Calculated properties

## reaction Al(CH<sub>3</sub>)<sub>2</sub>* + NiCl<sub>2</sub>* → Al(CH<sub>3</sub>)<sub>2</sub>Cl* + NiCl* on the Al-terminated NiAl(100) surface
rev-vdW-DF2 results
remark: close to its periodic image, so may depend on the cell's size; further bonds break past the saddle
d<sub>TS</sub>(Ni-Cl), breaking bond: 3.26 angstrom
length of the forming Al-Cl bond in the transition state: 4.01 angstrom
TS imaginary mode frequency with a frozen slab (absolute value): 58 cm⁻¹
ZPE(TS) − ZPE(reactant state): -0.01 eV